First-principles data

HSE06 on r²SCAN+rVV10 geometries gives Li and Ta co-doped wurtzite GaN (8.33% and 8.33% of cation sites, respectively) (zero stress, one Ga40Li4Ta4N48 SQS supercell, coherent switching path through the planar layered-hexagonal structure) a calculated band gap (at the transition state) of 2.27 eV.
ωB97X-D3(BJ) gives Ta(CH3)3Cl2 + HCOOH → Ta(HCOO)(CH3)3Cl + HCl (gas-phase protonolysis) a reaction entropy change ΔS at 298 K and a pressure of 1 bar of -30.7 J/(mol K) and a change in zero-point energy on reaction of -8.1 kJ/mol.
LAK on r²SCAN geometries gives an O atom (bonded to 1 Ga and 3 Zn; 3.91 Å from the defect) at an O vacancy (charge 0; the missing O was bonded to 3 In; nearest metals In at 1.9 Å, In at 1.9 Å, In at 2.3 Å, Zn at 3.5 Å and Zn at 3.5 Å) in amorphous phase of In-Ga-Zn-O with 3:1:2 cation stoichiometry (remark: such values missed their lab check; a learned potential made the glass) an oxygen-17 quadrupolar coupling C_Q of -3.30 MHz.
r²SCAN+rVV10 predicts that a C atom (in C5H4; bonded to H and 2 C, and to W of the surface; one of 2 alike) of the adsorbed product of the step C5H5* → C5H4* + H* (earlier: Cp is adsorbed alone) on bare W(110) slab (coverage 0.88 × 10¹⁴ cm⁻²) (remark: the product may have lower forms) has a bond distance R(C–H) of 1.08 Å, a d_min(C–C) of 1.42 Å, a maximum C–C bond length of 1.44 Å, a carbon–tungsten bond distance to the surface of 2.32 Å and a height h above the top non-H atom of the adsorbate-free slab of 2.5 Å.
LAK on r²SCAN geometries predicts that an In atom (neighbours O at 2.08, 2.14, 2.14, 2.19, 2.26 and 2.33 Å; nearest metal Zn at 3.04 Å; 3.87 Å from the defect) at an O vacancy with one H 3.1 Å away (charge 0; as H on metal; the missing O was bonded to 3 In and 1 Zn; the metals nearest to the vacant site are In at 1.8 Å, In at 2.2 Å, In at 2.2 Å, In at 3.4 Å and In at 3.5 Å) in amorphous In-Zn-O with In:Zn = 2:1 (remark: not checked against measurements; a learned potential made the glass; the structure isn't a minimum in HSE06; the isotropic part lacks core polarization; this form is never the stable one in HSE06) has a ¹¹⁵In isotropic hyperfine coupling constant of -35.6 MHz, a principal value of A(¹¹⁵In) with the smallest magnitude of -35.0 MHz, a ¹¹⁵In hyperfine interaction along the principal axis of second-strongest coupling of -35.5 MHz and a largest-magnitude eigenvalue of the In-115 hyperfine matrix of -36.3 MHz.
r2SCAN gives Mn on Sn's site in rutile SnO2 (space group P42/mnm) (net spin 3 μB at charge 0 and 4 μB at charge -1) (remark: one charge would lose its carrier to a band; such energies were too low in their lab check) a vertical defect-to-conduction-band transition energy, initial charge -1 of 0.61 eV and a vertical PL energy, valence band hole captured by the defect at q = -1 of 1.17 eV.
r2SCAN predicts that a Ga atom (bonded to 4 O; 3.57 Å from the defect) at an O vacancy with one H 2.5 Å away (charge -1; as H on metal; the missing O was bonded to 2 In, 1 Ga and 1 Zn; the metals nearest to the vacant site are In at 1.8 Å, In at 1.9 Å, In at 2.7 Å, In at 3.3 Å and Ga at 3.6 Å) in amorphous phase of In-Ga-Zn-O with 5:1:3 cation stoichiometry (remark: such values missed their lab check; a learned potential made the glass; it may ionize in a larger cell; metals trap two of the electrons, and in HSE06 such forms are almost never as stable as charge +1) has a ⁷¹Ga NMR quadrupolar coupling parameter C_Q of 13.8 MHz and an asymmetry η_Q of the quadrupole coupling tensor of 0.62.
transition-state theory with Eckart tunneling on ωB97M-V//ωB97X-D3(BJ) gives the gas-phase oxidative addition Cu(hfac) + CH3CH2I → Cu(C2H5)(hfac)I (hfac: hexafluoroacetylacetonate) (remark: this method missed its lab check on rates; overstated, as the saddle lies below the reactants; may be far slower at low pressure; backside and radical paths weren't searched) a log10 of the per-collision reaction probability at 100 °C in the high-pressure limit of -1.7, a log10 of the per-collision reaction probability at 200 °C in the high-pressure limit of -2.6, a log10 of the per-collision reaction probability at 300 °C in the high-pressure limit of -3.2 and a log10 of the per-collision reaction probability at 400 °C in the high-pressure limit of -3.6.